Simulation summary

According to DFT (PBEsol), RhPdAgIn (F-43m) has a density of states within about 0.2 eV of the Fermi level of 0.215 states/eV per atom, a mean Fermi velocity of 8.397 10⁵ m/s, a shear modulus (Hill average) of 55.03 GPa, a Young's modulus (Hill average) of 148.7 GPa, an elastic constant C11 of 197.7 GPa and an elastic constant C12 of 151.3 GPa.
According to HSE06 hybrid DFT, an aluminum substitutional on iron (Al_Fe) in FeSO4 (Pnma) (1 out of 8) has a calculated gap between filled and empty levels of 0.061 eV, a net spin moment of the cell of 27 μB and a largest spin moment on one atom of 3.600 μB.